OsSiZr (Pnma, no. 62) by r2SCAN meta-GGA => plasmonic quality −ε1/ε2 at 450 nm 0.00, reflectance at 450 nm 47 %, contrast of the reflectance between polarisations at 450 nm 5 points
PReRu (Pnma, no. 62) by r2SCAN meta-GGA => plasmonic quality −ε1/ε2 at 450 nm 0.00, reflectance at 450 nm 55 %, contrast of the reflectance between polarisations at 450 nm 4 points